| Formula | Case | Functional | Remark | Result |
|---|---|---|---|---|
| reduced-density amorphous InGaZnO₄ (ρ = 5.24 g cm⁻³) | O atom (bonded to 1 In, 1 Ga and 1 Zn; 3.29 Å from the defect) at an O vacancy holding one H (charge -1; as H on metal; the missing O was bonded to 2 Ga and 1 Zn; nearest metals Ga at 1.8 Å, Ga at 1.9 Å, Zn at 2.4 Å, Zn at 3.1 Å and Zn at 3.3 Å) | LAK on r2SCAN geometries | such values missed their lab check; a learned potential made the glass; metals trap two of the electrons, and in HSE06 such forms are almost never as stable as charge +1 | ¹⁷O C_Q 4.38 MHz |
| amorphous In-Ga-Zn-O (In:Ga:Zn = 4:2:3) | O atom (bonded to 2 In and 1 Ga; 3.17 Å from the defect) at an O vacancy (charge +2; the missing O was bonded to 1 In, 1 Ga and 1 Zn; nearest metals Zn at 2.2 Å, In at 2.2 Å, Ga at 2.3 Å, Zn at 3.3 Å and In at 3.4 Å) | r2SCAN | such values missed their lab check; a learned potential made the glass | ¹⁷O C_Q 5.35 MHz; electric field gradient asymmetry parameter 0.21 |
| amorphous-phase In₂O₃ | O atom (bonded to 4 In; 2.91 Å from the defect) at an O vacancy (charge 0; the missing O was bonded to 3 In; nearest metals In at 1.5 Å, In at 2.0 Å, In at 2.3 Å, In at 3.4 Å and In at 3.6 Å) | LAK on r2SCAN geometries | such values missed their lab check; a learned potential made the glass; it may ionize in a larger cell | ¹⁷O C_Q 4.12 MHz |
| amorphous In-Ga mixed oxide with a molar In-to-Ga ratio of 1:2 | O atom (bonded to 1 In and 2 Ga; 2.15 Å from the defect) at an O vacancy (charge +2; the missing O was bonded to 2 In and 2 Ga; nearest metals In at 2.1 Å, Ga at 2.4 Å, Ga at 2.5 Å, In at 2.5 Å and Ga at 3.6 Å) | r2SCAN | such values missed their lab check; a learned potential made the glass | ¹⁷O C_Q 6.21 MHz; electric field gradient asymmetry parameter 0.26 |
| amorphous In-Ga-Zn oxide (In:Ga:Zn = 4:1:1) | O atom (bonded to 2 In and 1 Ga at 1.83 to 2.15 Å), defect-free, quenched sample 4 | LAK on r2SCAN geometries | such values missed their lab check; a learned potential made the glass | ¹⁷O C_Q 4.58 MHz |
| amorphous In-Ga-Zn-O (In:Ga:Zn = 5:1:6) | O atom (bonded to 4 In; 2.90 Å from the defect) at interstitial H (charge +1; as a hydroxyl; nearest metals Zn at 2.5 Å, Zn at 2.6 Å, In at 2.7 Å, In at 3.0 Å and Zn at 3.3 Å) | r2SCAN | such values missed their lab check; a learned potential made the glass | ¹⁷O C_Q -2.39 MHz; electric field gradient asymmetry parameter 0.72 |
| amorphous In-Ga-Zn-O (In:Ga:Zn = 1:1:2) | O atom (bonded to 2 In and 1 Ga; 3.22 Å from the defect) at an O vacancy holding one H (charge -1; as H on metal; the missing O was bonded to 1 In, 1 Ga and 2 Zn; nearest metals Zn at 1.9 Å, Zn at 1.9 Å, In at 2.5 Å, Ga at 2.9 Å and In at 3.4 Å) | HSE06 on r2SCAN geometries | such values missed their lab check; a learned potential made the glass; it may ionize in a larger cell; metals trap two of the electrons, and in HSE06 such forms are almost never as stable as charge +1; includes a lasting rearrangement of the glass | ¹⁷O C_Q 5.18 MHz |
| amorphous In-Ga-Zn-O (In:Ga:Zn = 2:1:1) | O atom (bonded to 2 In and 1 Ga at 1.88 to 2.12 Å), defect-free, melt-quenched sample 6 | LAK on r2SCAN geometries | such values missed their lab check; a learned potential made the glass | ¹⁷O C_Q 4.91 MHz |
| amorphous In-Ga-Zn-O (In:Ga:Zn = 5:1:3) | O atom (bonded to 2 In and 2 Zn at 1.96 to 2.18 Å), defect-free, melt-quenched sample 1 | r2SCAN with semicore states | such values missed their lab check; a learned potential made the glass | ¹⁷O C_Q -2.40 MHz |
| amorphous In-Ga-Zn-O (In:Ga:Zn = 3:1:2) | O atom (bonded to 2 In, 1 Ga and 1 Zn; 2.93 Å from the defect) at an O vacancy holding one H (charge +1; as H on metal; the missing O was bonded to 3 In; nearest metals In at 2.1 Å, In at 2.2 Å, In at 2.6 Å, Zn at 3.3 Å and Zn at 3.5 Å) | LAK on r2SCAN geometries | such values missed their lab check; a learned potential made the glass | ¹⁷O C_Q -1.78 MHz |
| amorphous In-Ga-Zn oxide (In:Ga:Zn = 1:3:2) | O atom (bonded to 1 In and 2 Zn at 1.92 to 2.05 Å), defect-free, quenched sample 7 | LAK on r2SCAN geometries | such values missed their lab check; a learned potential made the glass | ¹⁷O C_Q -3.23 MHz |
| amorphous In-Ga mixed oxide with a molar In-to-Ga ratio of 1:1 | O atom (bonded to 1 In and 3 Ga at 1.88 to 2.33 Å), defect-free, melt-quenched sample 4 | r2SCAN with semicore states | such values missed their lab check; a learned potential made the glass; the sign means little, as η is near 1 | ¹⁷O C_Q -3.21 MHz |